First-principles data

When a (0001)-oriented Zn$_{2}$SrLi$_{2}$Ge$_{2}$ surface (space group R-3m) is calculated with r²SCAN, the surface formation energy is 0.42 J/m2.